Compound  Symmetry  System  Functional  Remark  Result
α-Si3N4  -  substitutional Y impurity at the Si site, Wyckoff position 6c, coordinated by 4 N at an average distance of 1.74 Å  DFT-HSE06  the carriers may be the host's own; a charge may not be stable; the host's gap may be too narrow; not checked against measurements  transition level (−1/−3) above E_v 5.72 eV; transition level (−1/−3) below E_c 0.41 eV
In-Ga-Zn oxide (amorphous, 2:3:1 metal atomic ratio)  -  O atom (neighbours In at 2.08 Å (which has 6 O), In at 2.16 Å (6 O), In at 2.18 Å (6 O)), defect-free, melt-quenched sample 1, broadened by 1 eV, energy scale aligned to the experimental peak of ZnO  LAK with a full core hole on r²SCAN geometries  such values missed their lab check; a learned potential made the glass  oxygen K-edge XAS onset (0.25 Mb cross-section threshold) 531.12 eV; absorption-weighted mean photon energy ⟨E⟩ at the O K edge from 528 to 548 eV 537.87 eV; position of the 1st of 2 absorption peaks at the O K edge 532.5 eV; energy of the 2nd of 2 peaks in the O K-edge XANES 536.8 eV
AlAs  -  complex of a substitutional Be impurity at the Al site and a substitutional Be impurity at the Al site, lowest-energy configuration for each charge state  DD-r²SCAN  not checked against measurements  acceptor level (0/−1) above E_v 0.33 eV; pressure derivative of the (0/-1) level position above the valence-band maximum -40 meV/GPa; pressure coefficient of E_C − ε(0/-1) 22 meV/GPa
cleavage of the Ge–Ge bond in Ge(GeH3)(OH)F-GeH3 (Ge cluster model) by HF in aqueous solution  -  3 additional explicit water molecules, 1 M etchant, associative pathway, not the lowest path found  PBE0-D3(BJ)/SMD//B3LYP-D4  this method missed its lab check; ωB97M-V's barriers for Ge and SiGe are far above those from measured etch rates  Gibbs free energy barrier at 25 °C (largest rise from the reactants or any preceding minimum) 141.6 kJ/mol
one H2 molecule on free-standing graphene with a 16-atom hole (four rings, fused as in pyrene) whose 10 rim atoms are replaced by O  -  -  RPBE-D3(0) on r²SCAN+rVV10 geometries  r2SCAN+rVV10 missed its lab check on the few such cases measured; partly strain, at r2SCAN+rVV10's lattice constant; only a gas that has settled in a well meets a barrier  ΔE_TS for permeation (vs. free gas) -0.047 eV
CH3OH(ads) on CO-precovered Ir(111) with a CO areal density of 7.8 × 10^14 cm⁻²  -  surface cell area 1.03 nm²  r²SCAN+rVV10//rev-vdW-DF2  the same calculation in rev-vdW-DF2 missed its lab check on clean surfaces; the layer rearranges into a higher form than its reference, and a lower one may exist  E_ad (negative = bound) -0.65 eV; change in adsorbate binding energy from the clean surface (positive = weakened, negative = strengthened) 0.25 eV
V_Ga near the interface of Al2SiO5 with the (0001) face of GaN  -  GaN (0001) Ga-face against Al2SiO5, interface 1, 6.1 Å into GaN, site bonded to 4 N  DFT-HSE06  one site in one model; the defect moves or rebonds away from this site; not converged with the cell's size; this method missed its lab check  trap energy E_T − E_V for the +3/+2 transition, with respect to the GaN valence band 0.98 eV; depth of the (+3/+2) level below the GaN conduction band minimum 2.23 eV; (+3/+2) charge transition level above the VBM of amorphous Al2SiO5 1.76 eV; E_CBM(a-Al2SiO5) − ε(+3/+2) 3.95 eV
Pd2Si  P-62m  Ru interstitial  DFT-r2SCAN  not checked against measurements; it pushes an atom of Pd off its site  dissolution energy of Ru, referenced to bulk Ru 0.90 eV
an N vacancy with added H near the interface of pseudomorphic Al0.25Ga0.75N on GaN(0001)  -  1.0 Å into the Al0.25Ga0.75N from interface 1, the Ga face, (0001), of GaN against Al0.25Ga0.75N  DFT-HSE06  one site in one model; shallow levels aren't counted; the passivant doesn't stay bonded at the defect  equilibrium charge state with E_F = E_VBM of GaN 2 e; q(E_F = E_CBM), GaN 0.00 e
gas-phase formation of WCl4I2 and HCl from WCl5I and HI by protonolysis  -  -  ωB97M-V//ωB97X-D3(BJ)  this method missed its lab check on transition metals' reaction enthalpies  enthalpy change of the reaction at 298 K 11.9 kJ/mol; reaction Gibbs energy Δ_rG at 100 °C and 1 bar 14.1 kJ/mol; reaction Gibbs energy Δ_rG at 200 °C and 1 bar 14.9 kJ/mol; reaction Gibbs energy Δ_rG at 300 °C and 1 bar 15.8 kJ/mol; reaction Gibbs energy Δ_rG at 400 °C and 1 bar 16.6 kJ/mol
dissociation of adsorbed Si2H6 into 2 adsorbed SiH3 on the Si-terminated CoSi2(111) surface precovered with 9.9 Cl per nm²  -  surface cell area 1.12 nm²  harmonic transition-state theory on rev-vdW-DF2  this method missed its lab check on clean surfaces' barriers; the surface itself rearranges; the layer has a lower arrangement that the search missed; the layer rearranges into a higher form than its reference, and a lower one may exist; may include a further rebuilding of the surface; no saddle, and the path may rise further  log10 k_fwd (s⁻¹) at 200 °C -30.7; log10 k_fwd (s⁻¹) at 300 °C -23.0; log10 k_fwd (s⁻¹) at 400 °C -17.6
bixbyite In2O3  Ia-3  Co on In's site, S6-symmetric In site, charge +1, 1 unpaired electron, no free-carrier scattering, 1e20 defects/cm³  r²SCAN + T-matrix and Boltzmann transport  this method missed its lab check on dopants that give free carriers; leaves out scattering by the defect's spin or reorientation; the change in the bonds probably reaches beyond the atoms calculated  lattice thermal conductivity κ_L at 300 K in the mass-only approximation for defect scattering 13.1 W/(m K)